DFT-r2SCAN gives N on Ge's site next to Si on Ge's site in diamond-cubic Ge (space group Fd-3m) (at the measured lattice, charge -1) (remark: such values missed their lab check; one k-point can split like atoms by about 0.3 eV) an initial-state Ge 2p core-level shift (CLS) in binding energy vs. pristine bulk, mean over 2 atoms 2.6 Å from the defect centre of 0.42 eV, a defect-induced change in the 2p binding energy of one germanium atom 2.7 Å from the center of the defect (initial-state model, relative to the perfect crystal) of -0.37 eV, an initial-state Ge 2p core-level shift (CLS) in binding energy vs. pristine bulk, mean over 2 atoms 3.1 Å from the defect centre of -0.10 eV, a defect-induced change in the 2p binding energy of one germanium atom 3.2 Å from the center of the defect (initial-state model, relative to the perfect crystal) of -0.97 eV, an initial-state Ge 2p core-level shift (CLS) in binding energy vs. pristine bulk, mean over 4 atoms 3.8 Å from the defect centre of -0.23 eV and a defect-induced change in the 2p binding energy of one germanium atom 4.0 Å from the center of the defect (initial-state model, relative to the perfect crystal) of -0.04 eV.